Simulation summary

- (100)-oriented Si slab with a 2×1 reconstruction and every dimer atom singly terminated by F, one impact of a neutral 5 eV Cl atom, incident along the normal, aimed at a point 0.1 Å from the highest Si atom, on a line that passes 0.59 Å from F 1.5 Å above the top and 0.10 Å from Si at the top, slab at 0 K: PBEsol on r2SCAN geometries (remark: not checked against measurements; one trajectory, not a mean) ΔE_lasting = E(relaxed slab with Cl) + E(whatever left it, at rest) − E(untouched slab) − E(free Cl) -2.20 eV